crystal  system  theory  remark  bond dissociation energy at 0 K [eV]
the gas-phase dissociation MePO3H2 → PO(OH)2 + CH3  parent molecule: methylphosphonic acid  r2SCAN-D4//ωB97X-D3(BJ)  not checked against measurements  3.61
dissociation of gaseous As(SiH3) into As and SiH3  -  r2SCAN-D4//ωB97X-D3(BJ)  not checked against measurements  2.44
the gas-phase dissociation AlBr2I → AlBrI + Br  -  CCSD(T)//ωB97X-D3(BJ)  not checked against measurements  4.16
vapor-phase elimination of atomic O from PO2Br to give POBr  -  r2SCAN-D4//ωB97X-D3(BJ)  not checked against measurements  5.04
gas-phase dissociation RhCp(CNMe) → RhCp + CNMe  CNMe: methyl isocyanide  B2GP-PLYP-D3(BJ)//ωB97X-D3(BJ)  not checked against measurements; a ground state's spin is unsure  2.03
gas-phase dissociation GaMe2(CH2SiMe3) → GaMe2 + CH2SiMe3  -  ωB97M-V//ωB97X-D3(BJ)  not checked against measurements  3.30
vapor-phase elimination of atomic F from IrHF to give IrH  -  ωB97M-V//ωB97X-D3(BJ)  not checked against measurements; a ground state's spin is unsure  3.99
gas-phase dissociation Nb(O)Me2 → NbMe2 + O  -  r2SCAN-D4//ωB97X-D3(BJ)  not checked against measurements  7.84
the gas-phase dissociation AlMe3(OMe2) → AlMe3 + Me2O  -  r2SCAN-D4//ωB97X-D3(BJ)  not checked against measurements  0.84
gas-phase dissociation ZnMe(OtBu) → Zn(OtBu) + CH3  -  PBE0-D3(BJ)//ωB97X-D3(BJ)  not checked against measurements  3.12
gas-phase dissociation TiCl3(acac) → TiCl2(acac) + Cl  acac: acetylacetonato  r2SCAN-D4//ωB97X-D3(BJ)  not checked against measurements  3.28
gas-phase dissociation AlMe2(PH3) → AlMe(PH3) + CH3  -  r2SCAN-D4//ωB97X-D3(BJ)  not checked against measurements  2.37
the gas-phase dissociation CdBr2 → CdBr + Br  -  B2GP-PLYP-D3(BJ)//ωB97X-D3(BJ)  not checked against measurements  3.36
vapor-phase elimination of atomic I from GeHI3 to give GeHI2  -  CCSD(T)//ωB97X-D3(BJ)  not checked against measurements  2.49
the gas-phase dissociation Ru(CO)(PH3) → Ru(PH3) + CO  -  CCSD(T)//ωB97X-D3(BJ)  not checked against measurements; a ground state's spin is unsure; a species has a lower, rearranged form  2.05
gas-phase dissociation dmap → (CH3)2NCH2C(O)CH3 + H  parent molecule: 1-dimethylamino-2-propoxyl radical  ωB97M-V//ωB97X-D3(BJ)  not checked against measurements  0.60